Simulation summary

| formula | symmetry | method | result |
|---|---|---|---|
| SrCa<sub>2</sub>N<sub>2</sub> | P-3m1 | DFT (PBEsol) | volume 18.1 Å³ per atom |
| (C<sub>2</sub>H<sub>5</sub>N<sub>2</sub>S<sub>2</sub>)(SCN) | P1 | r²SCAN+D4 | density ρ 1.41 g/cc |